Calculated properties

According to rev-vdW-DF2, Cd2PbSSe2 (Cm) (remark: doubtful: the cell and its end members may not have kept one structure) has an enthalpy of mixing ΔH_mix from the Imm2 end members PbCd2S3 and PbCd2Se3 of -1.218 meV/atom.